DFT results

DFT (PBEsol) predicts that Ta₅N₆ [No. 193] (r2SCAN structure) has a mean Fermi velocity vF of 3.42 ×10⁵ m/s.